amorphous HfO2 surface with F at an areal density of 6.7 atoms/nm², Cl atom (bonded to B, and to Hf of the surface; Cl-B 1.97 Å, Cl-surface Hf 2.62 Å) of intact adsorbed BCl3, coverage 0.84 per nm² by r2SCAN on r2SCAN+rVV10 geometries (remark: one small patch, and a learned potential made the glass; the surface is metastable, as it has a lower form) → ground-state partial charge on Cl from Bader analysis -0.67 e, q_Bader(Cl) with the core hole (hole charge included) 0.04 e, adsorbate's uptake of Bader electrons in response to core ionisation (overstates the charge transfer) 0.19
Mo(110) with half a monolayer of O adsorbed at three-fold hollows in a (2×1) pattern, Cl atom (bonded to W; Cl-W 2.27 Å; one of 2 alike) of intact adsorbed WCl5, coverage 0.89 per nm² by r2SCAN on r2SCAN+rVV10 geometries (remark: partly dissociated, with a bond stretched by over 18%; at best metastable, as a reacted form is lower; may include a change of magnetic state) → q_Bader(Cl) with the core hole (hole charge included) 0.03 e, adsorbate's uptake of Bader electrons in response to core ionisation (overstates the charge transfer) 0.92